Calculated properties

[r²SCAN] Co5H in I4/m: density = 8.69 g/cm³, energy above competing phases = 67 meV/atom, cohesive energy = 4.26 eV/atom, states at Fermi level = 0.67 per eV per atom
[r²SCAN+D4] C4H10TeS2Br4 in P1, No. 1: density = 2.80 g/cm³, energy above competing phases = 18 meV/atom
[r²SCAN+rVV10] vanadium oxydichloride in Imm2, No. 44: density = 3.09 g/cm³, energy above competing phases = -50 meV/atom, cohesive energy = 4.59 eV/atom; vs lab value: VOCl2 (Immm): density = 2.88 g/cm³ (293 K, pycnometry)
[r²SCAN+rVV10] SrV2O6 in C2/m: density = 3.62 g/cm³, energy above competing phases = 41 meV/atom, cohesive energy = 6.04 eV/atom
[r²SCAN] UTa2Nb2 in R-3m, No. 166: density = 13.98 g/cm³, energy above competing phases = 98 meV/atom, cohesive energy = 6.76 eV/atom, states at Fermi level = 1.10 per eV per atom
[r²SCAN+U] CoFeAlO4 in Imma, No. 74: density = 4.81 g/cm³, energy above competing phases = 19 meV/atom
[PBE] La4N2Se3 in C2/m, No. 12: density = 5.60 g/cm³, energy above competing phases = 12 meV/atom, cohesive energy = 5.77 eV/atom
[r²SCAN+rVV10] PbMgGe2O6 in R-3, No. 148: density = 6.36 g/cm³, energy above competing phases = 13 meV/atom, cohesive energy = 5.05 eV/atom